Simulation summary

At the r2SCAN+D4, averaged at 300 K level, CdCl2 (space group Pnnm) shows a mean hole effective mass mh* of 1.60 mₑ.